Computed values

## Pnma PtSi(100) on P63/mmc Ti3SiC2(0001)
r2SCAN+rVV10 results
interfacial work of separation: 4.31 J m⁻²
d_min (film–substrate): 2.39 Å
work function difference (PtSi minus Ti3SiC2): 0.319 eV

## amorphous Mg0.6Nb0.4O1.16N0.29/GaN insulator-semiconductor interface
dielectric-dependent PBE0 results
remark: a learned potential made the glass
calculated electronic band gap of the insulating layer: 4.53 eV